Simulation summary

Co3CuAl4 (P2/m), uniaxial [001] strain of +2.4%
functional: PBEsol+DMFT
highest long-lived on-site d-electron moment in the paramagnetic (PM) phase: 0.208 μB
largest unscreened (instantaneous) d-shell local moment: 1.356 μB
ratio of the quasiparticle effective mass to the band mass: 1.382

Sc3Rh2Pt (P4/mmm), -2% (001) biaxial strain
functional: PBEsol+DMFT
highest long-lived on-site d-electron moment in the paramagnetic (PM) phase: 0.024 μB
largest unscreened (instantaneous) d-shell local moment: 1.175 μB
ratio of the quasiparticle effective mass to the band mass: 1.029

Fe2Pt2CoNi2 (C2/m), using the Fe2Pt2PdNi2 cell parameters
functional: PBEsol+DMFT
highest long-lived on-site d-electron moment in the paramagnetic (PM) phase: 2.598 μB
largest unscreened (instantaneous) d-shell local moment: 2.819 μB

Li2MnSnSe4 (I-4), under biaxial strain of +3% in the (110) plane, other dimensions fixed
functional: PBEsol+DMFT
highest long-lived on-site d-electron moment in the paramagnetic (PM) phase: 4.811 μB
largest unscreened (instantaneous) d-shell local moment: 4.831 μB